First-principles data

V_O + 2H defect close to the Al2O3/GaN(0001) interface, 1.1 Å into the amorphous Al2O3 from interface 1, the Ga face, (0001), of GaN against Al2O3 | r2SCAN meta-GGA (remark: one site in one model; not checked against measurements) | binding energy of 2 H relative to free atoms (positive = bound), in charge state 0 before and after 5.29 eV | binding energy relative to 2 free H atoms (positive if bound), Fermi level at the CBM of GaN 5.29 eV